crystal & system & method & remark & log10 of the site-normalized net reaction rate in s⁻¹ at 150 °C, with competing channels neglected & log10 of the site-normalized net reaction rate in s⁻¹ at 250 °C, with competing channels neglected & log10 of the site-normalized net reaction rate in s⁻¹ at 350 °C, with competing channels neglected & log10 of the site-normalized net reaction rate in s⁻¹ at 450 °C, with competing channels neglected \\
\hline
methyl-functionalized amorphous SiO$_2$ (model of SiOCH) with 2.8 Si-CH$_3$/nm² and 1.4 OH/nm² & reaction O-H* + AlEt3 → O-AlEt2* + C2H6 (AlEt3 = triethylaluminium), 1.45 nm² supercell, gas pressure 10 Pa & transition-state theory on r2SCAN+rVV10 & this method missed its lab check on sticking probabilities; one patch of a glass that a learned potential made; the slab may have a lower form & 4.4 & 4.3 & 4.1 & 3.6 \\